DFT results

* silanol-terminated SiO₂ (α-cristobalite, (101) face) with 4.9 single ≡Si–OH sites per nm², O atom (in C8H21HfO4; bonded to C and Hf; one of 3 alike) of reacted Hf(OEt)4 (turned into C8H21HfO4 (with H from the slab, on O)), adsorbate coverage of 0.61 per nm²: r²SCAN ΔSCF on r²SCAN+rVV10 geometries (remark: its lab check passed, but had no case like this; other products may be lower) binding energy E_b of the oxygen 1s level with respect to the vacuum level of the surface without adsorbates (calibrated to one measured line) 536.17 eV, O 1s core-level shift with respect to the substrate line -1.80 eV, O 1s initial-state shift vs. the substrate line -1.27 eV, O 1s core-level shift from the substrate line (final-state part only) -0.53 eV
* mono-Cl-terminated Si(100)-(2×1) (one Cl bonded to each dimer atom), etch step (*Ge)2SiCl2 + Cl(g) → (*Ge)SiCl3 + *Ge• (Cl• breaking the Si-Ge back bond, from the Si side; once the site has reacted with 1 Cl2; Ge in place of two of the site's Si neighbours), lateral cell area of 1.18 nm²: HSE06-D3(BJ)//r²SCAN+rVV10 with a CCSD(T) cluster correction (remark: this method missed its lab check on barriers; includes the strain of a crowded layer; semilocal DFT tends to lower or remove radicals' barriers; the path was followed in a higher electronic state; the saddle may be that of another motion) forward activation barrier starting from the adsorbed reactant 0.07 eV, reverse barrier 2.41 eV
* TiO₂ in the rutile structure with F on 4 of the O sites and 1 Ti site left vacant in 8 formula units, lowest-energy configuration found, zero stress, space group C2/m, axes of the ideal rutile cell with a ≤ b: PBEsol (remark: not checked against measurements) unit cell parameter a 4.621 angstrom, lattice constant b 4.621 angstrom, cell length c 2.952 angstrom, cell volume per formula unit 31.51 Å3, maximum absolute deviation of the lattice angles α, β, γ from 90° 0.4 °
* wurtzite zinc(II) oxide (space group P6₃mc), Au_Zn defect, charge +2, spin 1/2, about Cs symmetry, nucleus: O with 3 Zn at 1.95 to 2.06 Å and 1 Au at 2.01 Å, 3.48 Å from the atom with the most spin, mean of 2 alike: PBEsol on HSE06 geometries isotropic ¹⁷O hyperfine constant A_iso -2.18 MHz, ¹⁷O dipolar hyperfine coupling T (A∥ = a_iso + 2T) -7.49 MHz, quadrupolar coupling constant χ of oxygen-17 -5.27 MHz, Voronoi atomic spin population ρ 0.042 electrons
* clean (110) facet of W, reaction MoF6 → MoF5* + F* at a full inhibitor layer of aniline (bound by aniline → C6H6N* + ½ H2; 2.0 per nm²), less one molecule per cell,, lateral cell area: 1.48 nm²: optB88-vdW//r²SCAN+rVV10 (remark: not checked against measurements; from a constrained structure, not a true saddle; other bonds change too) transition-state energy relative to the separated reactants -4.05 eV, shift of the transition-state energy by the inhibitor, inhibited less uninhibited surface, each at its best site -1.34 eV
* the gas-phase dissociative electron attachment e⁻ + TiCl2Br2 → TiCl2Br⁻ + Br: PBE0-D3(BJ)//ωB97X-D3(BJ) (remark: not checked against measurements) thermochemical threshold at 0 K 1.03 eV
* pentatitanium trisilicide (space group P6₃/mcm), vacancy-mediated Si self-diffusion jump, d = 3.02 Å, Δ(x, y, z) = (-0.22, 0, 0.5) in fractional coordinates: RPBE (remark: not checked against measurements; not relaxed in its magnetic state) forward hop barrier 2.10 eV
* SiCl₂N(CH₃)₂ adsorbed on Si-terminated MnP-type RhSi(011) (axes b < a < c): optB88-vdW//rev-vdW-DF2 (remark: the same calculation in rev-vdW-DF2 missed its lab check) formation energy referenced to gas-phase CH₄, NH₃, SiH₄, HCl and H₂ -2.45 eV
* 180° wall between polar domains on the (101̄0) plane of wurtzite AlN, (10-10) inversion domain boundary, IDB* structure, ε_xx = ε_yy = -4% with z ∥ c: r²SCAN+rVV10 (remark: this method missed its lab check) expansion normal to the domain wall 2 pm
* zinc-blende indium(III) phosphide (space group F4̄3m), B_In defect: HSE06 distance between B and its nearest neighbor P in the 0 charge state 2.10 angstrom, magnitude of the B displacement from its lattice site for defect charge 0 0.04 angstrom
* gas-phase dissociative ionization e⁻ + GeCl2(thf) → GeCl2⁺ + THF + 2 e⁻, thf: tetrahydrofuran: ωB97M-V//ωB97X-D3(BJ) (remark: not checked against measurements) thermochemical threshold at 0 K 10.95 eV
* monoclinic HfO2(001) between Ti3AlC(001) electrodes, O atom (bonded to 3 Hf at 2.04 to 2.21 Å; 3.1 Å from the defect's centre; 4.3 Å into the monoclinic HfO2(001) from the electrode's outer plane) at Al on Hf's site (2.8 Å into the monoclinic HfO2(001) from the electrode's outer plane) in a stack: PBEsol ΔSCF on r²SCAN geometries (remark: atoms' shifts narrowly missed their lab check; one small model of the interface; the stack's own moments are left out) E_B(O 1s, with defect) − E_B(O 1s, same atom without defect) -0.30 eV, initial-state contribution to the O 1s core-level shift relative to the same atom without the defect -0.46 eV, ΔE_B^final(O 1s), screening term only, vs. the same atom without the defect 0.16 eV